With optB88-vdW//rev-vdW-DF2, we obtain for ring opening of adsorbed cyclo[C(C)CCHC(CC)CHCH] to CCHC(CC)CHCHCC* on Ru(0001) (remark: the same calculation in rev-vdW-DF2 missed its lab check) an activation barrier from the adsorbed reactant of 0.95 eV. With r²SCAN+rVV10//rev-vdW-DF2, we obtain for CH3O(ads) → CH3(ads) + O(ads) on the Mo(321) surface (remark: the same calculation in rev-vdW-DF2 missed its lab check) an activation barrier from the adsorbed reactant of 1.45 eV.